First-principles data

Formula; Symmetry; Case; Functional; Remark; Result
formation of SiCl2SiCl3* and Cl* from Si2Cl6* on the Co/Si-terminated CoSi(100) slab at an initial coverage of 13.7 Si* per nm²; -; slab cell with a surface area of 1.17 nm²; RPBE//rev-vdW-DF2; -; energy of the transition state relative to the gas-phase reactant 1.33 eV
zinc-blende CdTe; F-43m; As on Te's site, in its lowest form at each charge; DD-r2SCAN; not checked against measurements; "relaxation volume (charge -1, Fermi level at the valence band top) -16.0 Å³; relaxation volume (charge -1, Fermi level at the conduction band bottom) -29.4 Å³; slope of the formation energy with tensile biaxial strain in the (001) plane (charge -1, Fermi level at the valence band top) 28 meV/%; slope of the formation energy with tensile strain under uniaxial stress along [110] (charge -1, Fermi level at the valence band top) 14 meV/%"
amorphous SiO2 with 4.1 OH per nm²; -; "band of the O-H stretch of OH bonded to Si (one mode per cell) at the reacting site after the step O-H* + O-Ru(EtCp)* → (O)2Ru* + EtCpH (earlier: Ru(EtCp)(dmpd) binds at O-H and loses dmpd as Hdmpd; dmpd = 2,4-dimethylpentadienyl), 1.5 nm² cell"; r2SCAN+rVV10; "such values missed their lab check in r2SCAN+rVV10; one small patch, and a learned potential made the glass; the product may have lower forms"; "harmonic wavenumber 3822 cm-1; anharmonic wavenumber (Morse estimate) 3634 cm-1; harmonic wavenumber with D in place of H 2785 cm-1"
amorphous In-Ga oxide (In:Ga = 3:1); -; "In atom (bonded to 5 O; to 6 O without the defect; 2.51 Å from the defect) at an O vacancy (charge +2; the missing O was bonded to 4 In; nearest metals In at 2.5 Å, In at 2.6 Å, In at 2.7 Å, In at 2.8 Å and Ga at 2.9 Å)"; DFT (r2SCAN); "such values missed their lab check, which had only other elements; a learned potential made the glass"; "quadrupole coupling C_Q of ¹¹⁵In -366 MHz; field-gradient asymmetry η 0.66"